Computed values

compound	case	functional	remark	result
low quartz (SiO₂)	C substituting for O neighboring a H interstitial, most stable geometry for each charge state	HSE06	the supercell may bias an open shell's anisotropy; it may have changed its form; not checked against measurements	Fermi level above EV at which the stable charge state changes between +1 and 0, with +2% biaxial strain in the (001) plane 1.486 eV
OH-terminated m-HfO₂(1̄11) (terminal OH: 2.3 nm⁻², bridging OH: 2.3 nm⁻²)	N atom (in C3H9HfNO; bonded to 2 C and Hf) of the adsorbed product of the step (O)2Hf(NEtMe)2* + H2O → (O)2Hf(NEtMe)(OH)* + HNEtMe (earlier: Hf(NEtMe)4 binds at O-H and loses NEtMe as HNEtMe, then the grafted group loses NEtMe as HNEtMe to another O-H), 0.76 nm⁻² coverage	HSE06 ΔSCF on r2SCAN+rVV10 geometries	its lab check passed, but had no case like this; the product may have lower forms	N 1s core ionization energy (relative to the vacuum level of the surface with no adsorbate, calibrated using one experimental peak) 402.75 eV
a-InGaZnO₄ model prepared by cooling at 270 K/ps	In atom (bonded to 6 O; 3.65 Å from the defect) at interstitial H (charge +1; as a hydroxyl; nearest metals Zn at 2.6 Å, Zn at 2.6 Å, Zn at 2.7 Å, In at 2.9 Å and Ga at 3.1 Å)	HSE06 on r2SCAN geometries	such values missed their lab check, which had only other elements; a learned potential made the glass	C_Q(¹¹⁵In) 242 MHz
Cl at the Σ13 symmetric tilt grain boundary of bcc Mo with boundary plane (431) and tilt axis [1̄11]	1.01 nm² per solute atom	PBEsol	the same calculation in r2SCAN missed its lab check	impurity segregation energy from substitutional solution in bulk molybdenum, energetically most favourable site (negative if bound) -1.50 eV